Calculated properties

Within r2SCAN ΔSCF on r2SCAN+rVV10 geometries, a C atom (in C6H15O3Si; bonded to 2 H, O and C; one of 3 alike) of the adsorbed product of the step N-H* + Si(OEt)4 → N-Si(OEt)3* + EtOH on Si3N4(0001) (β phase, NH2: 6.0 nm⁻², NH: 6.0 nm⁻²) (adsorbate coverage of 0.67 per nm²) (remark: not checked against measurements; the product may have lower forms) is found to have a core-level C 1s binding-energy shift (relative to C bonded to 2 H, O and C in gaseous Si(OEt)4) of -1.07 eV, an initial-state part of the C 1s shift (relative to C bonded to 2 H, O and C in gaseous Si(OEt)4) of -0.13 eV and a final-state (screening) part of the C 1s shift (relative to C bonded to 2 H, O and C in gaseous Si(OEt)4) of -0.94 eV. Within HSE06 band edges on the r2SCAN+rVV10 line-up, a tetragonal P4mm KNbO3(001) ferroelectric capacitor with Pd(001) electrodes under short-circuit boundary conditions (17 cation planes thick, ending in KO, fcc Pd strained to fit the film, abrupt single-domain model) (remark: this method missed its lab check) is found to have an electron barrier (interface that the polarization points away from) of 1.78 eV, an electron barrier (interface that the polarization points toward) of 0.99 eV, a hole barrier (interface that the polarization points away from) of 1.13 eV and a hole barrier (interface that the polarization points toward) of 1.92 eV. AlN (P63mc) (wurtzite-type, sheared along [0001] on (11-20) with the remaining stresses relaxed to zero) was studied in GGA-PBEsol, where its true shear stress (at 1.4% shear strain) equals 1.56 GPa, its true shear stress (at 3.5% shear strain) equals 3.89 GPa, its true shear stress (at 7% shear strain) equals 7.73 GPa, its true shear stress (at 10.5% shear strain) equals 11.5 GPa, its true shear stress (at 14% shear strain) equals 15.0 GPa and its true shear stress (at 17.5% shear strain) equals 18.3 GPa. Within r²SCAN, an O atom (bonded to 2 In and 1 Ga at 1.82 to 2.10 Å) in amorphous In-Ga-Zn-O (In:Ga:Zn = 1:2:1) (quenched structure 2, no defects) (remark: such values missed their lab check; a learned potential made the glass) is found to have a quadrupole coupling C_Q of ¹⁷O of 5.43 MHz and a field-gradient asymmetry η of 0.10. Within PBE0-D3(BJ)//ωB97X-D3(BJ), the electron-induced loss of a singly charged bromine cation from gas-phase SiHClBr2 leaving neutral SiHClBr and 2 free electrons (remark: not checked against measurements) is found to have a thermochemical threshold energy at 0 K of 15.60 eV. Within RPBE//PBE0-D3(BJ), the gas-phase reaction Al2(CH3)6 → 2 Al(CH3)3 (remark: not checked against measurements) is found to have a dissociation enthalpy at 298 K of 35.1 kJ/mol. Within r²SCAN, a Ga atom (bonded to 4 O; to 5 O without the defect; 2.12 Å from the defect) at an O vacancy (charge 0; the missing O was bonded to 3 Ga; nearest metals Ga at 1.4 Å, Ga at 1.6 Å, Ga at 2.1 Å, Ga at 3.0 Å and Ga at 3.4 Å) in Ga2O3 in the amorphous state (remark: not checked against measurements; a learned potential made the glass; with the core hole its sign may differ) is found to have an initial-state Ga 1s binding-energy shift (relative to its element's mean in the defect-free film) of 0.41 eV and an initial-state Ga 1s binding-energy shift (relative to the same atom without the defect) of 0.52 eV. Within RPBE, a single Fe adatom on the W(110) surface (without surface reaction) (remark: the same calculation in r2SCAN+rVV10 missed its lab check) is found to have a binding energy against the free atom (positive if bound) of 4.03 eV. Ni3Sn2 (Pnma) (at the r2SCAN equilibrium geometry, lattice constants ordered b < a < c) was studied in r2SCAN + Boltzmann transport with a constant mean free path (remark: this method missed its lab check; the bands' parts of the mean Hall coefficient nearly cancel, so unequal scattering could change even its sign), where its apparent carrier density from the size of the mean Hall coefficient at 295 K equals 4.69 ×10²² cm⁻³ and its Hall mobility at 295 K per nm of mean free path equals 0.925 cm²/(V s). The band of the S-H stretch of SH bonded to three Zn (2 modes per cell) on zinc-blende ZnS(110) slab bearing two intact H2S, one SH and one H for every three surface Zn atoms (in-plane cell area of 1.2 nm²) was studied in rev-vdW-DF2 (remark: not checked against measurements), where its infrared intensity (per cell, field normal to the surface) equals 5.5 km/mol. Within HSE06 on r2SCAN geometries, an O atom (bonded to 1 In and 3 Zn; 3.68 Å from the defect) at an O vacancy (charge +2; the missing O was bonded to 1 Ga and 2 Zn; nearest metals Zn at 2.4 Å, Ga at 2.5 Å, Zn at 2.7 Å, Zn at 3.0 Å and Zn at 3.4 Å) in amorphous In-Ga-Zn-O (In:Ga:Zn = 5:1:3) (remark: such values missed their lab check; a learned potential made the glass; includes a lasting rearrangement of the glass) is found to have a quadrupole coupling C_Q of ¹⁷O of 4.21 MHz. Within ωB97M-V//r2SCAN+rVV10, the ligand transfer F* + TiCl4 → Cl* + TiFCl3, which hands Cl to a top Ga atom (originally bonded to 5 F) on GaF3(01-12) surface at its five-coordinated site (surface area of 2.01 nm² per cell) (remark: not checked against measurements; the ligand ends on another atom) is found to have a reaction energy (from the separated reactants to the separated products) of -0.50 eV and a desorption energy of the gaseous product of 0.51 eV. Within r2SCAN+rVV10, BF3 adsorbed on bare NiSi(010), in the setting Pnma, whose b is the shortest axis (coverage 0.89 per nm², intact) (remark: not checked against measurements; the thin slab distorts; the surface is metastable, as it has a lower form; at best metastable, as a reacted form is lower in r2SCAN+rVV10) is found to have an adsorption energy (negative if bound) of -0.28 eV. the reaction MgCl(OH)(g) + e⁻ → MgCl(g) + OH⁻(g) was studied in r2SCAN-D4//ωB97X-D3(BJ) (remark: not checked against measurements), where its thermochemical threshold energy at 0 K equals 2.83 eV. SF6/θ-TaN(0001), bare Ta termination (coverage 1.12 × 10¹⁴ cm⁻², molecular state) was studied in r2SCAN+rVV10 (remark: this method missed its lab check; the surface is metastable, as it has a lower form; at best metastable, as a reacted form is lower in r2SCAN+rVV10), where its adsorption energy (negative if bound) equals -0.25 eV. Within PBEsol (partly with r2SCAN force constants) + T-matrix and Boltzmann transport, a P atom occupying an O lattice site in c-In2O3 (off-centre P configuration, q = +1, n_def = 1 × 10^20 cm^-3, phonon–electron scattering omitted) (remark: the same calculation in r2SCAN missed its lab check on dopants that give free carriers; the defect's scattering is probably a little low) is found to have a reduction of the lattice thermal conductivity at 300 K of 26 % and an added thermal resistivity at 300 K of 27 m K/kW. oxygen vacancy near the a-HfO2/a-In3GaZn2O8 interface (distance to interface 1 = 2.5 Å, in a-In3GaZn2O8, nearest neighbors 3 × In, 1 × Zn) was studied in HISS (remark: one site in one model; shallow levels aren't counted; a lower structure may be missing), where its stable charge with the Fermi level at the VBM of amorphous In3GaZn2O8 equals 2 e and its stable charge with the Fermi level at the CBM of amorphous In3GaZn2O8 equals 0.00 e. Within r2SCAN with HSE06 band edges, a W atom occupying a Zr lattice site in ordered Hf0.5Zr0.5O2 (Cmmm) (remark: spin-orbit coupling matters here, and is left out; less sure for a partly filled d or f shell; the host's gap may be too narrow) is found to have a transition level above valence band (+2/+1) of 3.05 eV, a transition level below conduction band (+2/+1) of 2.25 eV, a transition level above valence band (+1/0) of 3.55 eV, a transition level below conduction band (+1/0) of 1.75 eV, a transition level above valence band (0/-1) of 4.00 eV and a transition level below conduction band (0/-1) of 1.30 eV. Within r²SCAN, an O atom (bonded to 3 In and 1 Zn; 3.76 Å from the defect) at interstitial H (charge -1; as H on metal; nearest metals In at 1.8 Å, Zn at 2.3 Å, Zn at 2.6 Å, Zn at 2.7 Å and In at 3.2 Å) in amorphous oxide of In and Zn in the atomic ratio 1:1 (remark: such values missed their lab check; a learned potential made the glass; usually not the lowest form at this charge) is found to have a quadrupole coupling C_Q of ¹⁷O of 3.93 MHz and a field-gradient asymmetry η of 0.63. Within r²SCAN, As substituting for Si at the coincidence interface of tetragonal MoSi2(110) with β-Si3N4(0001) (1 solute per 0.53 nm², 3:1 surface unit cell match, twist angle 29.9°, Si3N4 strain 3.1% and 2.8%) (remark: not checked against measurements; an idealized interface, with no sites tried inside the Si3N4; the fracture surfaces are metastable) is found to have a free-surface segregation energy from a substitutional site in bulk MoSi2 (negative if bound) (solute on the MoSi2 fracture surface) of -0.86 eV. the aqueous cleavage of the Ge-O bond of GeH3-OH by H2O2 (keeping its O-O bond) (3 further explicit waters, etchant at 1 mol/L, associative path) was studied in ωB97M-V/SMD//B3LYP-D4 (remark: this method missed its lab check; the change with temperature is unreliable), where its Gibbs energy barrier at 80 °C (largest rise from the reactants or any minimum reached first) equals 101.0 kJ/mol and its log10 of the Eyring rate per bond in s⁻¹ (80 °C, 1 mol/L of etchant) equals -2.1. SiH2(NEt2)2 adsorbed on bare monoclinic ZrO2(-111) (coverage 0.75 per nm², intact) was studied in r2SCAN+rVV10, where its shortest bond from adsorbate N to surface Zr equals 2.50 Å, its shortest bond from adsorbate H to surface Zr equals 2.12 Å, its shortest bond from adsorbate Si to surface O equals 1.72 Å, its largest change in Si-N bond length on adsorption equals 0.123 Å, its largest change in Si-H bond length on adsorption equals 0.107 Å and its largest change in C-N bond length on adsorption equals 0.042 Å. Within HISS, a V_O–NH complex near the a-SiO2/a-InGaZnO4 interface (model 2) (depth in a-InGaZnO4 = 1.3 Å, relative to interface 2) (remark: one site in one model; a lower structure may be missing; includes a wider rearrangement of the stack; an unsure charge correction; not checked against measurements) is found to have a passivation reaction energy (negative if exothermic) exchanging atoms with N2 molecules and H2 molecules (Fermi level at mid-gap of amorphous InGaZnO4) of 1.49 eV and a passivation reaction energy (negative if exothermic) from NH3, releasing H2 (Fermi level at mid-gap of amorphous InGaZnO4) of 2.72 eV. AlBr3 (P21/c) was studied in r2SCAN+rVV10//rev-vdW-DF2 (remark: not checked against measurements), where its energy of formation (from solid Al and Br₂ gas) equals -1.45 eV per atom. Within r2SCAN+rVV10, wurtzite Al0.83Sc0.17N with 4.17% In on the cation sublattice (zero external stress, random alloy modelled by one Al38Sc8In2N48 SQS) is found to have an effective coordination number of Al of 4.0, a mean bond length of Al of 1.901 Å, an effective coordination number of In of 4.0, a mean bond length of In of 2.112 Å, an effective coordination number of Sc of 4.0 and a mean bond length of Sc of 2.066 Å. Within scalar-relativistic r2SCAN, an isolated system of one neutral boron atom and one neutral yttrium atom (putative electronic ground state) is found to have a highest occupied orbital energy (0.9 Å apart) of -5.29 eV, a highest occupied orbital energy (1 Å apart) of -5.10 eV, a highest occupied orbital energy (1.1 Å apart) of -4.95 eV, a highest occupied orbital energy (1.2 Å apart) of -4.88 eV, a highest occupied orbital energy (1.3 Å apart) of -4.73 eV and a highest occupied orbital energy (1.4 Å apart) of -4.28 eV. Within r²SCAN, N on O's site in amorphous In-Ga-Zn oxide (In:Ga:Zn = 3:1:2) (charge 0, with N bonded to In at 2.08 Å, In at 2.09 Å, In at 2.12 Å) (remark: a learned potential made the glass) is found to have a Bader charge of that N of -1.08 e. Within r2SCAN+rVV10//rev-vdW-DF2, the reaction Si(CH3)3(N(C(CH3)(NCH(CH3)2))(CH(CH3)2))* → iPr-amd* + Si(CH3)3* on Co(0001) (iPr-amd: N,N'-diisopropylacetamidinate) (remark: the same calculation in rev-vdW-DF2 missed its lab check) is found to have an activation barrier from the adsorbed reactant of 1.49 eV and an energy of the transition state relative to the gas-phase reactant of 0.32 eV. An In atom (bonded to 6 O; 3.93 Å from the defect) at an O vacancy (charge 0; the missing O was bonded to 2 In and 2 Zn; nearest metals Zn at 1.7 Å, In at 1.9 Å, In at 2.1 Å, Zn at 2.6 Å and Zn at 3.2 Å) in amorphous InGaZnO4 (cooled at 270 K/ps) was studied in LAK on r2SCAN geometries (remark: such values missed their lab check, which had only other elements; a learned potential made the glass), where its quadrupole coupling C_Q of ¹¹⁵In equals -159 MHz. Within LAK on r2SCAN geometries, an O atom (neighbours Ga at 1.83 Å (which has 3 O), Ga at 1.87 Å (4 O), Zn at 1.89 Å (4 O); 3.31 Å from the defect) at an O vacancy (charge +1; the missing O was bonded to 3 Ga and 1 Zn; nearest metals Ga at 1.6 Å, Zn at 2.2 Å, Ga at 2.5 Å, Ga at 2.5 Å and Ga at 3.2 Å) in amorphous oxide of Ga and Zn in the atomic ratio 5:1 (remark: a learned potential made the glass; this form is never the stable one in HSE06) is found to have a net s spin on the atom (in its PAW sphere) of 0.006 electrons and a net p spin on the atom (in its PAW sphere) of 0.058 electrons. gaseous SiHFBr2 (name: dibromofluorosilane) was studied in ωB97X-D3(BJ), where its F-Si-H angle equals 109 degrees. Within GGA-PBEsol, randomly distributed Al_Mo substitutional defects in Mo3Al (Pm-3n) (12.0 defects per 100 lattice sites, i.e. 16% of the Mo sublattice) is found to have a root-mean-square displacement of the atoms from their lattice sites of 0.05 Å and a largest principal strain against the perfect crystal at equal volume (in any cell, uncertain by up to 2 points) of 0.3 %.